Calculated properties

HgTi2 (I4/mmm) was studied in PET-OMAD-S (machine-learned potential), where its formation energy equals -0.16 eV/atom.
Al2Ga5P3Sb4 (R3m) was studied in GGA-PBEsol, where its formation energy equals -0.20 eV/atom.
Within r²SCAN, SnPdTe (F-43m) is found to have a formation energy of -0.29 eV/atom.
AgZr3 (Pm-3n) was studied in GGA-PBEsol, where its formation energy equals -0.07 eV/atom.
Within GGA-PBEsol, GaV4ZnC2 (P-6m2) is found to have a formation energy of -0.52 eV/atom.
Ru2Pt (P-6m2) was studied in LDA (remark: doubtful: it includes the strain energy of another functional's geometry), where its formation energy equals 0.07 eV/atom.
V2Ta2Si4Sb3P (I4mm) was studied in GGA-PBEsol, where its formation energy equals -0.38 eV/atom.
Within AM05, CuSiSbS (R3m) (remark: doubtful: it includes the strain energy of another functional's geometry) is found to have a formation energy of -0.10 eV/atom.
Sc2NbSiO7 (Cm) was studied in vdW-DF-cx (remark: doubtful: it includes the strain energy of another functional's geometry), where its formation energy equals -3.12 eV/atom.
Within vdW-DF-cx, La2Co3Ge (R-3m) (remark: doubtful: it includes the strain energy of another functional's geometry) is found to have a formation energy of -0.30 eV/atom.
Within r2SCAN+D3(BJ), BiMgBaF (P4/nmm) is found to have a formation energy of -2.12 eV/atom.
Within r2SCAN-L, SnZnBa (P6_3/mmc) (remark: doubtful: it includes the strain energy of another functional's geometry) is found to have a formation energy of -0.62 eV/atom.
Within HSE, AgSc5Se8 (F-43m) is found to have a formation energy of -1.73 eV/atom.
AlZnAgS3 (Cm) was studied in HSE, where its formation energy equals -0.90 eV/atom.
NiFe2Mn2 (I4mm) was studied in SevenNet-0 (machine-learned potential), where its formation energy equals -0.12 eV/atom.
Zn6IrCa2 (P-3m1) was studied in optB88-vdW, where its formation energy equals -0.35 eV/atom.
Within PET-OMat-S (machine-learned potential), NaAsTe2 (R-3m) is found to have a formation energy of -0.35 eV/atom.
Within LDA, Ga2BiSbO8 (Cmmm) is found to have a formation energy of -1.54 eV/atom.
Within HSE, PtPd5Fe2 (I4/mmm) is found to have a formation energy of -0.38 eV/atom.
PdPtGe (P4/nmm) was studied in SevenNet-0 (machine-learned potential), where its formation energy equals -0.46 eV/atom.
Within SCAN, NbW2TiSi4 (Pmm2) (remark: doubtful: it includes the strain energy of another functional's geometry) is found to have a formation energy of -0.18 eV/atom.
Within r2SCAN+SOC, Al2In3P2Sb3 (R3m) is found to have a formation energy of -0.26 eV/atom.
Within GGA-PBEsol, VNbC (Cmmm) is found to have a formation energy of -0.49 eV/atom.
GaIn2NaI4 (P2/m) was studied in LDA, where its formation energy equals -0.83 eV/atom.
Bi2As2STe5 (R3m) was studied in r2SCAN+rVV10, where its formation energy equals -0.13 eV/atom.
Sr4Ba2Se3Te3 (C2/m) was studied in optB86b-vdW (remark: doubtful: it includes the strain energy of another functional's geometry), where its formation energy equals -1.96 eV/atom.
Within HSE, GaZn2PN4 (I-4) is found to have a formation energy of -0.51 eV/atom.
CuRu4Ta3 (Pmmm) was studied in WC (remark: doubtful: it includes the strain energy of another functional's geometry), where its formation energy equals -0.28 eV/atom.
Within GGA-PBEsol, TaScO4 (I-4m2) is found to have a formation energy of -3.27 eV/atom.
Bi4Rh4TiHf3 (P-43m) was studied in PET-OMat-S (machine-learned potential), where its formation energy equals -0.57 eV/atom.
W5V3 (Im-3m) was studied in GGA-PBEsol, where its formation energy equals -0.09 eV/atom.
Within PET-MAD-S 1.6 (machine-learned potential), Cd2HgZnSe4 (P-4m2) is found to have a formation energy of -0.65 eV/atom.